the gas-phase oxidative addition Rh(acac)(CO) + CH4 → RhH(acac)(CH3)(CO), acac: acetylacetonate by PW6B95-D3(BJ)//ωB97X-D3(BJ) (remark: the same calculation in ωB97M-V missed its lab check on activation energies) -> H(TS) − ΣH(isolated starting reactants) at 298 K for step 2 of 2 on the singlet path -11.3 kJ/mol
N-doped amorphous In-Zn-O (one N_O, In:Zn = 1:2), in place of an O atom that was bonded to two Zn (1.96, 2.03 Å) and two In (2.06, 2.46 Å) by HSE06 (relaxed in HSE06) (remark: a learned potential made the glass; not checked against measurements, and a related check on crystals missed; one site in one model) -> E_CBM - E(-/0) 0.69 eV, E(-/0) - E_VBM 1.33 eV
bare Cu(111), ordered monolayer of the thiol C11H24S (R-SH → RS* + ½ H2, R = undecyl), 5.21 molecules per nm², 2 per cell by r²SCAN+rVV10 on rev-vdW-DF2 geometries (remark: not checked against measurements; without the metal adatoms that real thiolates bind) -> reaction energy per molecule relative to the uncoated surface and gas-phase molecules (negative = favorable) -2.23 eV
non-crystalline Ga-Zn oxide of metal composition Ga:Zn = 5:1, Zn atom (neighbours O at 1.86, 1.98, 2.03 and 2.08 Å; nearest metal Ga at 2.67 Å; 4.87 Å from the defect) at an O vacancy holding one H (charge 0; as H on metal; the missing O was bonded to 3 Ga; nearest metals Ga at 1.6 Å, Ga at 1.8 Å, Ga at 2.0 Å, Ga at 3.5 Å and Ga at 3.5 Å) by HSE06 on r²SCAN geometries (remark: a learned potential made the glass; the structure isn't a minimum in HSE06; this form is never the stable one in HSE06) -> atomic s spin population ρs in the PAW sphere 0.003 electrons, p-orbital spin population in the atom's PAW sphere 0.002 electrons, net spin of d character in the atom's projector augmented-wave sphere 0.001 electrons
the reaction CCCHCHCC* → CHCHCC* + C2* on Mo(111) by r²SCAN+rVV10//rev-vdW-DF2 (remark: not checked against measurements) -> ΔEr (each adsorbed species calculated separately) -0.14 eV
polar o-phase HfO2 with Ce on 12.5% of cation sites, the dopants occupying neighbouring cation planes one after another, perpendicular to the Pca2_1 c axis, unstressed, Hf28Ce4O64 simulation cell, uniform polarization switching through a tetragonal intermediate structure by GGA-PBEsol (remark: not checked against measurements) -> polarization switching barrier 45.7 meV per formula unit, E_reversed − E_initial (dopants fixed in place) 0.0 meV per formula unit, spontaneous polarization Ps (half the switched charge along c) 48.5 μC/cm2
H-passivated Si(001)-(2×1) with rebonded SB step edges, reaction H(g) + H* → H2(g) (abstraction by a radical) at a surface Si atom that is rebonded to a step, slab model with a 4.73 nm² lateral cell by HSE06-D3(BJ)//r²SCAN+rVV10 (remark: not checked against measurements) -> net reaction energy including product desorption, from separated reactants to separated products -1.08 eV, pre-desorption reaction energy, from separated reactants to adsorbed products -1.12 eV, desorption energy of the volatile product 0.04 eV
SiO2 (amorphous), reaction Si-O + NH3 → Si-NH2 + H-O of one molecule with one Si-O bond, at a typical Si–O–Si linkage of 158°, breaking bond 1.61 Å, target Si bonded to 4 O, leaving O to 2 Si by r²SCAN+rVV10 (remark: a learned potential made the glass; other bonds change too) -> ZPE correction to the energy of the reactant complex (relative to the isolated molecule and pristine glass) 0.16 eV
O vacancy near the interface of amorphous Al2O3 on single-layer MoS2, 1.5 Å into the amorphous Al2O3 from interface 1, total charge 0, reaction: the O vacancy + H2 → 2 H on its cations by HISS (remark: one path at one site in one model; an end point may not be fully relaxed; may include a change elsewhere in the stack; not checked against measurements) -> final-state energy relative to the isolated neutral site and gas-phase H2 -0.76 eV
2H-MoTe2, B_Te center, using elemental reference phases for the atomic chemical potentials by HSE06 hybrid DFT (remark: not checked against measurements) -> ΔHf (EF = E_VBM + Eg/2) 2.37 eV, favoured charge state with the Fermi energy at the middle of the band gap -1 e, ΔEf(q = 0) with the Fermi energy at the VBM 2.62 eV, ΔEf(q = -1) with the Fermi energy at the VBM 2.98 eV
protolytic elimination of HCl from TaCl5 + H2O2 to form Ta(OOH)Cl4 in the gas phase by PW6B95-D3(BJ)//ωB97X-D3(BJ) (remark: the same calculation in ωB97M-V missed its lab check on transition metals' reaction enthalpies) -> ΔHr(T = 298 K) -15.8 kJ/mol
ordered Ge0.25Si0.75 [P-4m2, no. 115], Ti_i center, ordered alloy by r²SCAN with HSE06 band edges (remark: a lower state may be missing; this method missed its lab check) -> lowest stable charge state 0.00 e